DFT results

At the RPA@r²SCAN level, VCr3W2 (space group Amm2) shows a mixing energy relative to V2W and Cr2W in the I4/mmm structure of -53.49 meV per atom.